Calculated properties

[HISS+SOC] In4GaAs5 in #44: V/N = 26.7 A^3/atom
[DFT (r2SCAN)] Sr4BaTe5 in #139: lowest zone-center optical phonon frequency (negative if imaginary) = 29.93 cm⁻¹, mean high-frequency relative permittivity = 5.324, zero-frequency electronic refractive index (directional average) = 2.307, refractive index difference ne − no = -0.001
[PET-OMat-S (machine-learned potential)] Al2B3N5 in #119, 10 GPa: V/N = 7.4 A^3/atom
[BEEF-vdW] InGa4AsSb4 in #160: enthalpy of formation = -0.16 eV per atom
[DFT (PBEsol)] LuHfNO2 in #24: mean high-frequency relative permittivity = 5.912, zero-frequency electronic refractive index (directional average) = 2.432
[PET-OMAD-S (machine-learned potential)] MgP2 in #98: enthalpy of formation = -0.39 eV per atom
[DFT (PBEsol)] PtRhCu2 in #65, in the PtAgCu2 lattice: magnetic moment per atom = 0.00 μ_B/atom
[vdW-DF3-opt2] Ca4Au4AsP3 in #44: enthalpy of formation = -0.91 eV per atom
[DFT-LDA] BaSrZnGa in #160: enthalpy of formation = -0.25 eV per atom
[DFT (r2SCAN)] Sr2CdAsSb in #36, +0.5% equibiaxial strain in (010) (remark: without LO-TO splitting): highest optical phonon frequency at Γ = 165 cm⁻¹
[DFT (r2SCAN)] Ti2GaN in R-3m: enthalpy of formation = -1.28 eV per atom
[DFT (PBEsol)] Au2Pd2In in #12: enthalpy of formation = -0.30 eV per atom